DFT results

crystal & symmetry & system & functional & remark & result \\
\hline
Nb3VGa2C2(11-20) & #156 & 6.1 Å thick film & MACE-MPA-0 (machine-learned potential) & - & specific surface energy 2.20 J/m² \\
Cd2Zn2S3Te & Pm & Ga substituting for Zn (next to 3 S and 1 Te), 1 in 8 & TASK & - & theoretical maximum gap around the Fermi energy 1.429 eV; theoretical electronic gap between occupied and empty levels 0.000 eV \\
Hf4NO & P-1 & neutral B interstitial, 36-atom cell & BEEF-vdW & - & DOS within ~0.4 eV of EF 0.452 states/eV per atom \\
BaSrZrMnO6 & #216 & - & r2SCAN & not the ground state & cell volume per atom 12.8 Å^3/atom \\